First-principles data

transition-state theory with Eckart tunneling on r2SCAN-D4//ωB97X-D3(BJ) predicts that the protonolysis reaction Al(CH<sub>3</sub>)<sub>2</sub>Cl(g) + PH<sub>3</sub>(g) → Al(CH<sub>3</sub>)(PH<sub>2</sub>)Cl(g) + CH<sub>4</sub>(g) (remark: the same calculation in ωB97M-V missed its lab check on rates) has a log10 of the rate constant in cm³ molecule⁻¹ s⁻¹ (100 °C, high-pressure limit) of -23.3, a log10 of the rate constant in cm³ molecule⁻¹ s⁻¹ (200 °C, high-pressure limit) of -21.3, a log10 of the rate constant in cm³ molecule⁻¹ s⁻¹ (300 °C, high-pressure limit) of -19.9 and a log10 of the rate constant in cm³ molecule⁻¹ s⁻¹ (400 °C, high-pressure limit) of -18.8.
transition-state theory with Eckart tunneling on ωB97M-V//ωB97X-D3(BJ) predicts that the gas-phase ligand exchange GeH3CH2CH3 + Zn(C2H5)2 → GeH2(CH2CH3)2 + ZnH(C2H5) (remark: not checked against measurements) has a log10 of the rate constant in cm³ molecule⁻¹ s⁻¹ (100 °C, high-pressure limit) of -35.6, a log10 of the rate constant in cm³ molecule⁻¹ s⁻¹ (200 °C, high-pressure limit) of -31.5, a log10 of the rate constant in cm³ molecule⁻¹ s⁻¹ (300 °C, high-pressure limit) of -28.7 and a log10 of the rate constant in cm³ molecule⁻¹ s⁻¹ (400 °C, high-pressure limit) of -26.8.
transition-state theory with Eckart tunneling on PW6B95-D3(BJ)//ωB97X-D3(BJ) predicts that the gas-phase ligand exchange Cp2MoH2 + SiCl<sub>4</sub> → Cp2Mo(H)Cl + SiHCl<sub>3</sub> (remark: not checked against measurements) has a log10 of the rate constant in cm³ molecule⁻¹ s⁻¹ (100 °C, high-pressure limit) of -32.3, a log10 of the rate constant in cm³ molecule⁻¹ s⁻¹ (200 °C, high-pressure limit) of -28.6, a log10 of the rate constant in cm³ molecule⁻¹ s⁻¹ (300 °C, high-pressure limit) of -26.3 and a log10 of the rate constant in cm³ molecule⁻¹ s⁻¹ (400 °C, high-pressure limit) of -24.6.
transition-state theory with Eckart tunneling on PBE0-D3(BJ)//ωB97X-D3(BJ) predicts that the protonolysis reaction SiI(CH<sub>3</sub>)<sub>3</sub>(g) + HI(g) → SiI<sub>2</sub>(CH<sub>3</sub>)<sub>2</sub>(g) + CH<sub>4</sub>(g) (remark: the same calculation in ωB97M-V missed its lab check on rates) has a log10 of the rate constant in cm³ molecule⁻¹ s⁻¹ (100 °C, high-pressure limit) of -32.6, a log10 of the rate constant in cm³ molecule⁻¹ s⁻¹ (200 °C, high-pressure limit) of -28.6, a log10 of the rate constant in cm³ molecule⁻¹ s⁻¹ (300 °C, high-pressure limit) of -26.0 and a log10 of the rate constant in cm³ molecule⁻¹ s⁻¹ (400 °C, high-pressure limit) of -24.1.
transition-state theory with Eckart tunneling on PBE0-D3(BJ)//ωB97X-D3(BJ) predicts that the gas-phase protolysis Pt(MeCp)(CH3)3 + (CH3)3CNH2 → Pt((CH3)3CNH)(MeCp)(CH3)2 + CH4 (remark: the same calculation in ωB97M-V missed its lab check on rates) has a log10 of the rate constant in cm³ molecule⁻¹ s⁻¹ (100 °C, high-pressure limit) of -40.0, a log10 of the rate constant in cm³ molecule⁻¹ s⁻¹ (200 °C, high-pressure limit) of -35.1, a log10 of the rate constant in cm³ molecule⁻¹ s⁻¹ (300 °C, high-pressure limit) of -31.8 and a log10 of the rate constant in cm³ molecule⁻¹ s⁻¹ (400 °C, high-pressure limit) of -29.4.
transition-state theory with Eckart tunneling on ωB97M-V//ωB97X-D3(BJ) gives the gas-phase protolysis MoHCp(CO)3 + HCl → MoCpCl(CO)3 + H2 (remark: this method missed its lab check on rates) a log10 of the rate constant in cm³ molecule⁻¹ s⁻¹ (100 °C, high-pressure limit) of -33.1, a log10 of the rate constant in cm³ molecule⁻¹ s⁻¹ (200 °C, high-pressure limit) of -28.7, a log10 of the rate constant in cm³ molecule⁻¹ s⁻¹ (300 °C, high-pressure limit) of -25.9 and a log10 of the rate constant in cm³ molecule⁻¹ s⁻¹ (400 °C, high-pressure limit) of -23.9.
transition-state theory with Eckart tunneling on ωB97M-V//ωB97X-D3(BJ) predicts that the exchange reaction IrCl(CO)₃(g) + SiH₂I₂(g) → IrI(CO)₃(g) + SiH₂ClI(g) (remark: not checked against measurements) has a log10 of the rate constant in cm³ molecule⁻¹ s⁻¹ (100 °C, high-pressure limit) of -23.5, a log10 of the rate constant in cm³ molecule⁻¹ s⁻¹ (200 °C, high-pressure limit) of -21.8, a log10 of the rate constant in cm³ molecule⁻¹ s⁻¹ (300 °C, high-pressure limit) of -20.7 and a log10 of the rate constant in cm³ molecule⁻¹ s⁻¹ (400 °C, high-pressure limit) of -20.0.
transition-state theory with Eckart tunneling on ωB97M-V//ωB97X-D3(BJ) gives the gas-phase reaction Ru(C2H5)Cp(CO)2 + Si(CH3)(OSiH3)3 → Ru(CH3)Cp(CO)2 + Si(OSiH3)3(CH2CH3) (second reactant: a molecular model of a methyl; surface modeled: a low-k organosilicate) (remark: not checked against measurements; part of the path wasn't followed, so the barrier may be higher; another path may be far faster) a log10 of the rate constant in cm³ molecule⁻¹ s⁻¹ (100 °C, high-pressure limit) of -57.4, a log10 of the rate constant in cm³ molecule⁻¹ s⁻¹ (200 °C, high-pressure limit) of -48.9, a log10 of the rate constant in cm³ molecule⁻¹ s⁻¹ (300 °C, high-pressure limit) of -43.4 and a log10 of the rate constant in cm³ molecule⁻¹ s⁻¹ (400 °C, high-pressure limit) of -39.5.